Calculated properties

With r2SCAN, we obtain for Sn2PtSc2 [C2/m] a theoretical band gap with spin-orbit coupling of 0.00 eV.
Calculations on RbAt2F [P4/mmm] with r2SCAN+rVV10 yield a volume of 36.6 Å³ per atom.
With r2SCAN, we obtain for ZrSc3 [Pmm2] a plasma frequency of 2.33 eV, a rms Fermi velocity of 2.10 ×10⁵ m/s, a resistivity times mean free path of 20.1 ×10⁻¹⁶ Ω m², a lowest plasma frequency of 1.57 eV, a highest plasma frequency of 2.67 eV and a resistivity times mean free path along best axis of 15.0 ×10⁻¹⁶ Ω m².
Calculations on AuCu3Y2 [Imm2] with r2SCAN yield a theoretical band gap with spin-orbit coupling of 0.00 eV.
Calculations on Ir3La2Si5 [Ibam] with r2SCAN yield a states at the Fermi level per eV per atom of its element (La 5d) of 0.41, a states at the Fermi level per eV per atom of its element (La 4f) of 0.073, a states at the Fermi level per eV per atom of its element (Ir 5d) of 0.33 and a states at the Fermi level per eV per atom of its element (Si 3p) of 0.24.
Calculations on Ga2CoZr [Cmcm] with r2SCAN yield an elastic constant (C11) of 245 GPa, an elastic constant (C12) of 86.1 GPa, an elastic constant (C13) of 145 GPa, an elastic constant (C22) of 256 GPa, an elastic constant (C23) of 83.2 GPa and an elastic constant (C33) of 220 GPa.
Calculations on MnNi2Ir [I-4m2] with r2SCAN yield a shear modulus of 108 GPa, a Young's modulus of 278 GPa, a Poisson ratio of 0.28, a density of 12.5 g/cm³, a hydrostatic bulk modulus of 214 GPa and a universal anisotropy index of 0.79.
Calculations on Ce5Cm3N8 [R-3m] with r2SCAN yield a mean Bader charge (Ce) of 1.79 e, a mean Bader charge (Cm) of 1.69 e and a mean Bader charge (N) of -1.76 e.
Calculations on Fe2YbGe2 [I4/mmm] with r2SCAN yield an absorption of a small sphere in water (400 to 700 nm) of 19 μm²/μm³ and an absorption of a small sphere in water (700 to 1350 nm) of 7.5 μm²/μm³.
Calculations on GaPd4La2Si3 [P-4m2] with r2SCAN yield a colour CIELAB (L*) of 76, a colour CIELAB (a*) of 3, a colour CIELAB (b*) of 8 and a colour CIELAB (C*) of 9.
Calculations on InAgSr4 [P2_1/m] with r2SCAN yield a volume of 38.7 Å³ per atom.
Calculations on TiO2 [C2/m] with HSE06 yield a theoretical band gap of 3.80 eV. In experiments on TiO2 (anatase, I41/amd), the band gap is 3.2 eV (bulk value).